DFT results

Compound  Symmetry  System  Functional  Result
CoB (cobalt monoboride)  Pnma  (001)-oriented surface, slab thickness = 7.7 Å  LDA  work function 5.4 eV
O3-NaTiO2  -  Zr replacing Ti (Zr_Ti), 1 out of 7  LDA  density of states within about 0.4 eV of the Fermi level 0.406 states/eV per atom